Simulation summary

Conduction electrons in monoclinic SrAgScSe₃ (strontium silver scandium selenide) (space group P2₁/m) was studied in HSE06+SOC, where its absolute Seebeck coefficient S(T = 300 K) at doping level N = 1e+18 cm⁻³ equals -440 μV K⁻¹, its absolute Seebeck coefficient S(T = 300 K) at doping level N = 1e+19 cm⁻³ equals -247 μV K⁻¹, its absolute Seebeck coefficient S(T = 300 K) at doping level N = 1e+20 cm⁻³ equals -92 μV K⁻¹ and its absolute Seebeck coefficient S(T = 300 K) at doping level N = 1e+21 cm⁻³ equals -19 μV K⁻¹.